First-principles data

## amorphous La0.7Zr0.3ON0.43/4H-SiC insulator-semiconductor interface
r2SCAN results
remark: a learned potential made the glass
density ρ of the insulating film: 5.67 g/cm^3
electronic dielectric constant of the gate insulator: 4.91

## R-3m Sb2Te2Se(0001) on Fm-3m BaF2(111)
r²SCAN+rVV10 results
work per unit area to separate the interface into two free surfaces: 0.300 J/m2
shortest film–substrate distance: 3.54 Å
interfacial dipole shift: 0.0823 eV

## Os3Ni electrode on amorphous hafnium silicate
r2SCAN results
remark: a learned potential made the glass
work function of the separated electrode: 4.67 eV
W_sep (unrelaxed): 1.07 J/m2

## niobium nitride (100) [Fm-3m] on top of indium arsenide (100) [F-43m]
r²SCAN+rVV10 results
shortest film–substrate distance: 2.49 Å
interfacial dipole shift: -0.969 eV

## aluminum nitride (11-20) [P6_3mc]/AlInN2(010) [Pmc2_1] [wurtzite (10-10)] heterojunction
r²SCAN+rVV10 with HSE06 band edges results
ΔEv (AlN relative to AlInN2): -0.929 eV
ΔEc (AlN relative to AlInN2): 2.20 eV

## zirconium carbide (100) [Fm-3m] on top of BaMg2Sb2(10-11) [P-3m1]
r²SCAN+rVV10 results
shortest film–substrate distance: 2.15 Å
interfacial dipole shift: 1.08 eV

## Rb2PtS2(011) [Immm]/germanium(111) [Fd-3m] heterojunction
r²SCAN+rVV10 with HSE06 band edges results
ΔEv (Rb2PtS2 relative to Ge): -0.792 eV
ΔEc (Rb2PtS2 relative to Ge): 0.947 eV

## Ba3Nb2O8(01-12) [R-3m]/zirconium oxysulfide (110) [P2_13] heterojunction
r²SCAN+rVV10 with HSE06 band edges results
ΔEv (Ba3Nb2O8 relative to ZrOS): -2.05 eV
ΔEc (Ba3Nb2O8 relative to ZrOS): 0.662 eV

## Ti(0001) on Sr-ended SrHfO3(101) (orthorhombic perovskite structure)
r²SCAN+rVV10 results
remark: this method failed a lab check: a work of adhesion's change between two substrates
reversible work per unit area to separate the interface into two free surfaces: 1.63 J/m2
metal–substrate work of adhesion Wa (not exceeding 2σ_metal): 1.63 J/m2
wetting angle θ: 109 °

## Fd-3m La2Hf2O7(110) on I-42d CuGaS2(110)
r²SCAN+rVV10 with HSE06 band edges results
ΔEv (La2Hf2O7 relative to CuGaS2): -1.92 eV
ΔEc (La2Hf2O7 relative to CuGaS2): 1.80 eV

## interface of GaAs0.25P0.5Sb0.25 with In0.5Ga0.5As0.125P0.8125Sb0.0625 (substrate: GaAs(001))
HSE06 + spin-orbit coupling results
ΔEc (In0.5Ga0.5As0.125P0.8125Sb0.0625 relative to GaAs0.25P0.5Sb0.25): -0.260 eV
ΔEv (GaAs0.25P0.5Sb0.25 relative to In0.5Ga0.5As0.125P0.8125Sb0.0625): 0.278 eV
calculated Eg(GaAs0.25P0.5Sb0.25): 1.50 eV
calculated Eg(In0.5Ga0.5As0.125P0.8125Sb0.0625): 1.52 eV

## titanium monoselenide (10-10) [P6_3/mmc] on top of zirconia(11-1) [P2_1/c]
r²SCAN+rVV10 results
remark: this method failed a lab check: work of separation
work per unit area to separate the interface into two free surfaces: 1.11 J/m2